First-principles data

| formula | symmetry | system | theory | result |
|---|---|---|---|---|
| product complex of the gas-phase protolysis Sc(acac)3 + HI → Sc(acac)2I + Hacac | - | singlet; Hacac: acetylacetone (enol), acac: acetylacetonate | ωB97X-D3(BJ) | d(H–O) for the bond formed by the reaction 0.99 Å; hydrogen-oxygen bond order from Mayer analysis for the bond that the reaction forms 0.90 |
| NiAl | Pm3̄m | pair formed by an off-center O_Ni substitutional defect and an interstitial H atom, CsCl prototype, 108 atoms in the defect-free supercell | r²SCAN | H–O separation in the most stable configuration found 2.43 Å |
| reactant complex of the gas-phase protolysis Al(CH3CH(CH3)O)(CH3)2 + HBr → Al(CH3)2Br + CH3CH(CH3)OH | - | total electron spin 0 | ωB97X-D3(BJ) | d(H–O) for the bond formed by the reaction 1.66 Å; hydrogen-oxygen bond order from Mayer analysis for the bond that the reaction forms 0.09 |
| the product complex of the gas-phase silylation Ta(CH3O)5 + SiH4 → Ta(CH3O)4(SiH3) + CH3OH | - | singlet | ωB97X-D3(BJ) | d(H–O) for the bond formed by the reaction 0.97 Å; hydrogen-oxygen bond order from Mayer analysis for the bond that the reaction forms 0.91 |
| reactant complex of the gas-phase silylation Cu(dmap)2 + SiH2Cl2 → Cu(SiHCl2)(dmap) + Hdmap | - | doublet; Hdmap: 1-dimethylamino-2-propanol, dmap: 1-dimethylamino-2-propoxide | ωB97X-D3(BJ) | d(H–O) for the bond formed by the reaction 2.34 Å; hydrogen-oxygen bond order from Mayer analysis for the bond that the reaction forms 0.00 |
| the transition state of the gas-phase protolysis Si(OCH3)4 + PH3 → CH3OSi(OCH3)(PH2)OCH3 + CH3OH | - | singlet path | ωB97X-D3(BJ) | H-O distance (forming bond) 1.05 Å; Mayer bond order (MBO) of the H–O bond being formed 0.65 |
| reactant complex of the gas-phase protolysis Cu(dmap)2 + HCOOH → Cu(HCOO)(dmap) + Hdmap | - | doublet; Hdmap: 1-dimethylamino-2-propanol, dmap: 1-dimethylamino-2-propoxide | ωB97X-D3(BJ) | d(H–O) for the bond formed by the reaction 1.45 Å; hydrogen-oxygen bond order from Mayer analysis for the bond that the reaction forms 0.22 |